RPBE//rev-vdW-DF2 run on Rh(111): cyclo[CH2CH2CH2CH2CH2]* → cyclo[CH2CH2CH2CH2CH]* + H* (remark: the reactant is unbound in this method, so this means little) finished: activation barrier from the adsorbed reactant = 0.78 eV
r2SCAN+rVV10 run on clean Cu(111), reaction RuO4 → RuO3* + O* at a full inhibitor layer of pyrrole (bound by pyrrole → C4H4N* + ½ H2; 4.0 per nm²), 1.48 nm² cell (remark: not checked against measurements; the inhibitors move aside, over an unknown barrier) finished: transition-state energy (relative to the separated reactants) = -2.23 eV, activation barrier (from the adsorbed state) = 1.08 eV, shift of the transition-state energy by the inhibitor (inhibited less uninhibited surface, each at its best site) = 0.58 eV, reaction energy (from the separated reactants to the adsorbed products) = -2.74 eV
r2SCAN+rVV10 run on wurtzite AlN alloyed with Hf at 8.33% of the metal sites and C at 8.33% of the non-metal sites, stress-free, one quasi-random Al44Hf4C4N44 cell, uniform polarization reversal through the layered hexagonal structure finished: mean travel of the anions relative to the cations = 1.096 Å, effective charge of an anion over its travel = -3.04 e
r2SCAN+rVV10//rev-vdW-DF2 run on reaction Ru(acac)3(g) + 57/4 O2(g) → Ru(s) + 9 CO2(g) + 6 CO(g) + 21/2 H2O(g), acac: acetylacetonate (remark: this method missed its lab check, putting depositions too far uphill) finished: electronic reaction energy = -50.37 eV, reaction free energy with each gas at 1 bar (200 °C) = -57.79 eV, reaction free energy with each gas at 1 bar (300 °C) = -59.29 eV, reaction free energy with each gas at 1 bar (400 °C) = -60.78 eV
r2SCAN+rVV10 run on clean AlN(11-20), reaction Al(CH3)3(g) → Al(CH3)2* + CH3* (dissociative adsorption; Al(CH3)2 goes to the N atom and CH3 to the Al atom) at two bonded surface atoms (bare Al and bare N), 1.07 nm² cell finished: zero-point correction to the adsorption energy before reaction = 0.11 eV
LAK on r2SCAN geometries run on InGaZnO4 (amorphous, low density, 5.24 g/cm³), O atom (bonded to 2 In, 1 Ga and 1 Zn; 2.90 Å from the defect) at an O vacancy (charge 0; the missing O was bonded to 1 In, 1 Ga and 2 Zn; nearest metals Ga at 1.5 Å, In at 1.9 Å, Zn at 2.4 Å, Zn at 2.5 Å and Zn at 3.6 Å) (remark: such values missed their lab check; a learned potential made the glass) finished: quadrupole coupling C_Q of ¹⁷O = -1.98 MHz
RPBE//rev-vdW-DF2 run on the reaction chain-C6* → 2 CCC* on Al/Rh-terminated RhAl(110), chain-C6: a chain of bare carbon atoms (remark: a much lower path may exist) finished: activation barrier from the adsorbed reactant = 2.40 eV
RPBE ΔSCF on r2SCAN+rVV10 geometries run on clean Mo(110), C atom (in C2H5; bonded to 3 H and C, and to Mo of the surface) of the adsorbed product of the step ZnEt2 → ZnEt* + Et*, coverage 0.89 per nm² (remark: its lab check passed, but had no case like this; the product may have lower forms) finished: core-level C 1s binding energy (from the Fermi level, calibrated to one measured line) = 284.96 eV
r²SCAN run on interstitial H in a non-crystalline In-Ga-Zn mixed oxide (In:Ga:Zn = 1:3:2 by moles of metal), charge +1, as a hydroxyl whose O is bonded to Ga at 1.89 Å, Zn at 2.10 Å, with the next O 2.72 Å from H (remark: a learned potential made the glass; this method's wavenumbers just missed their lab check) finished: harmonic O-H stretch wavenumber = 3692 cm-1, O-H bond length = 0.970 Å, Bader charge of H = 0.59 e
vdW-DF2 run on Ti(NMe2)4 adsorbed on bare Ir(111), coverage 0.98 per nm², intact (remark: the same calculation in r2SCAN+rVV10 missed its lab check) finished: adsorption energy (negative if bound) = -1.54 eV
rev-vdW-DF2 run on RhSi [Pnma], (101) facet, outer planes as cut: Si/Si/Si/Rh2 at depths of 0.0/1.1/1.6/1.8 Å, axes: 5.6 × 3.1 × 6.4 Å (remark: not checked against measurements) finished: surface energy (at mid-range chemical potentials) = 2.3 J/m2, surface energy (Si-poor limit) = 2.6 J/m2, surface energy (Si-rich limit) = 2.0 J/m2
GGA-PBEsol run on Al [Fm-3m], Ta on Al's site at the 1/2⟨110⟩ edge dislocation, Burgers vector 1/2⟨110⟩, line along ⟨112⟩, glide plane (111), one defect per 9.8 Å of line finished: distance from Ta to its nearest atom (at the core) = 2.7 Å, Löwdin charge of Ta (at the core) = 0.03 e, distance of its best site from the core's centre = 1.2 Å, excess Voronoi volume of its best site in the clean core = -1.4 %
PBE0-D3(BJ)/SMD//B3LYP-D4 run on H3PO4-mediated hydrolytic B-O cleavage of BF2-OSi(OH)3 (a cluster representing borosilicate glass) in water, 3 further explicit waters, etchant at 1 mol/L, associative path (remark: this method missed its lab check) finished: Gibbs energy barrier at 25 °C (largest rise from the reactants or any minimum reached first, even off the path) = 44.2 kJ/mol, log10 of the Eyring rate per bond in s⁻¹ (25 °C, 1 mol/L of etchant) = 5.0
RPBE on rescaled r2SCAN geometries run on NiSi [Pnma], freestanding 0.84-nm-thick (001)-oriented thin film, 12 atomic layers, both faces Si-terminated and cut 0.59 Å above the next Ni layer, with 5.9 N atoms/nm² adsorbed in an ordered layer on the top face (remark: this method missed its lab check on elements' work functions) finished: work function (mean of the top and bottom faces) = 4.64 eV
r2SCAN with HSE06 band edges run on ferroelectric LiTaO3 [R3c], arsenic interstitial (As_i) (remark: a lower state may be missing) finished: highest stable charge = 5 e, lowest stable charge = -3 e
GGA-PBEsol run on cation–anion codoped Pca2₁ ZrO2 (Ga on 12.5% of cation sites, F on 6.25% of anion sites), stress-free, one quasi-random Zr28Ga4O60F4 cell (remark: not checked against measurements; uncertain, as one strain is very soft) finished: Hill bulk modulus = 179 GPa, Hill shear modulus = 78 GPa
DD-RSH-CAM run on WO3 [P21/c], substitutional carbon on the oxygen site (C_O), on the 4e site with 2 W neighbours at a mean 1.97 Å (remark: this charge state isn't settled) finished: distance from the C atom to its nearest neighbour, O (charge +6) = 1.26 Å, displacement of the C atom from the lattice site (charge +6) = 2.40 Å, distance from the C atom to its nearest neighbour, O (charge +5) = 1.26 Å, displacement of the C atom from the lattice site (charge +5) = 2.39 Å
HSE06-D3(BJ)//r2SCAN+rVV10 run on methylated amorphous SiO2 (a model of SiOCH), with 2.8 Si-CH3 and 1.4 OH per nm², reaction O-H* + Ru(EtCp)2 → O-Ru(EtCp)* + EtCpH (Ru(EtCp)2 = bis(ethylcyclopentadienyl)ruthenium) at a full inhibitor layer of butyltrihydroxysilane (bound by Si(nBu)(OH)3 → SiC4H11O3* + H*; 2.8 per nm²), 1.45 nm² cell (remark: not checked against measurements; a higher saddle may lie on the way; a lower path may exist; one patch of a glass that a learned potential made; the slab may have a lower form) finished: transition-state energy (relative to the separated reactants) = 3.54 eV, activation barrier (from the adsorbed state) = 4.36 eV, shift of the transition-state energy by the inhibitor (inhibited less uninhibited surface, each at its best site) = 2.30 eV
transition-state theory on r2SCAN+rVV10 run on amorphous Si3N4 with 4.3 NH2 and 4.3 NH per nm², Si2H6 adsorbed, 1.16 nm² cell, gas at 10 Pa (remark: not checked against measurements; one patch of a glass that a learned potential made; the slab has a lower form) finished: log10 of the equilibrium fractional coverage by the intact molecule, ignoring reactions (250 °C) = -7.8
r2SCAN+rVV10 run on wurtzite Al0.67Sc0.33N with 8.33% Ga on the cation sublattice, (0001) film at +3% biaxial strain, one quasi-random Al28Sc16Ga4N48 cell (remark: this method missed its lab check) finished: electromechanical coupling kt² = 37.9 %
LDA run on Ge-substituted rutile TiO2 (1 Ge_Ti per 16-f.u. cell), stress-free, space group Fmmm, the ideal rutile cell's axes a ≤ b (remark: the same calculation in r2SCAN+rVV10 missed its lab check; undoped rutile TiO2 comes out much too soft) finished: soft-mode frequency along a = 93 cm-1, soft-mode frequency along b = 93 cm-1, soft-mode frequency along c = 84 cm-1, soft-mode share of the ionic permittivity along a = 0.12, soft-mode share of the ionic permittivity along b = 0.12, soft-mode share of the ionic permittivity along c = 0.14
r²SCAN run on amorphous InGaZnO_x (In/Ga/Zn molar ratio 3/1/2), In atom (bonded to 6 O at 2.12 to 2.26 Å), defect-free, quenched sample 2 (remark: such values missed their lab check, which had only other elements; a learned potential made the glass) finished: quadrupole coupling C_Q of ¹¹⁵In = 115 MHz, field-gradient asymmetry η = 0.78
r²SCAN run on PtAl2 [Fm-3m], platinum self-interstitial (Pt_i) finished: relaxation volume (192-site supercell) = 5.6 Å³, distance from the defect atom to the nearest Al atom = 2.66 Å, Bader charge of the Pt defect atom = -1.75 e
LC-ωPBE-D3(BJ)/SMD//B3LYP-D4 run on reaction of water with GeF3-OSiH3 (SiGe oxide cluster model) that breaks the Ge–O bond in aqueous solution, 3 further explicit waters, in pure water, associative path (remark: this method missed its lab check) finished: Gibbs energy of the fourth transition state relative to the separated reactants (Ge-O breaks, 25 °C) = 2.4 kJ/mol, Gibbs energy of the product complex relative to the separated reactants (25 °C) = -21.2 kJ/mol
DD-r2SCAN + one-dimensional multiphonon theory with HSE06 coupling run on 4H-SiC, substitutional iridium on the silicon site (Ir_Si), on the hexagonal site of Si, net spin 1 μB at charge 0 and 2 μB at charge -1 (remark: from an extrapolated curve; such values missed their lab check badly, and real capture can be far faster) finished: direct multiphonon capture cross-section at 300 K (electron capture at charge 0) = 8.1e-18 cm²
ωB97X-D3(BJ) run on gas-phase oxygen atom transfer reaction WO3 + CO → WO2 + CO2 finished: transition-state entropy at 298 K and 1 bar (relative to the separated reactants, singlet path, step 1 of 2) = -145.8 J/(mol K), zero-point contribution to the transition-state enthalpy (relative to the separated reactants, singlet path, step 1 of 2) = 6.2 kJ/mol
optB88-vdW//rev-vdW-DF2 run on Al(acac)(CH3) adsorbed on Al-terminated RuAl(100), acac: acetylacetonate (remark: the same calculation in rev-vdW-DF2 missed its lab check) finished: formation energy (against Al(s), CH4(g), H2O(g) and H2(g)) = 1.47 eV
ωB97M-V//ωB97X-D3(BJ) run on dissociative electron attachment to gas-phase AlCl3(AsH3) yielding Cl⁻ and AlCl2(AsH3) (remark: not checked against measurements) finished: thermochemical threshold energy at 0 K = 1.67 eV
HSE run on diamond cubic Si [Fd-3m], interstitial vanadium (V, which isn't a vacancy), in the lowest form on its migration path (remark: the same calculation in r2SCAN missed its lab check) finished: relaxation volume (charge +2, Fermi level at the valence band top) = 8.6 Å³, relaxation volume (charge +2, Fermi level at the conduction band bottom) = 2.9 Å³
scalar-relativistic Hartree-Fock run on neutral Br atom interacting with a neutral In atom in vacuum, lowest electronic state found, relative to the separate atoms (remark: not checked against measurements) finished: interaction energy (0.7 Å apart) = 855.8 eV, interaction energy (0.8 Å apart) = 525.7 eV, interaction energy (0.9 Å apart) = 321.7 eV, interaction energy (1 Å apart) = 200.2 eV, interaction energy (1.1 Å apart) = 128.0 eV, interaction energy (1.2 Å apart) = 83.82 eV
r2SCAN+rVV10 run on SF6 adsorbed on bare bixbyite In2O3(111), coverage 0.56 per nm², intact finished: shortest nonbonded distance from adsorbate F to surface In = 2.84 Å, largest change in S-F bond length on adsorption = 0.019 Å
HSE06 (partly with r2SCAN force constants) + T-matrix and Boltzmann transport run on wurtzite BeO [P63mc], substitutional indium on the beryllium site (In_Be), charge -1, no free-carrier scattering, 1e20 defects/cm³ (remark: the same calculation in r2SCAN missed its lab check on dopants that give free carriers; the defect's scattering is probably a little low; from a small supercell, whose images affect the defect strongly) finished: mean phonon-defect scattering rate from the force-constant change alone (3 THz) = 3.7 ns⁻¹, mean phonon-defect scattering rate from the force-constant change alone (4 THz) = 15 ns⁻¹, mean phonon-defect scattering rate from the force-constant change alone (6 THz) = 250 ns⁻¹, mean phonon-defect scattering rate from the force-constant change alone (8 THz) = 210 ns⁻¹, mean phonon-defect scattering rate from the force-constant change alone (12 THz) = 180 ns⁻¹, mean phonon-defect scattering rate from the force-constant change alone (16 THz) = 230 ns⁻¹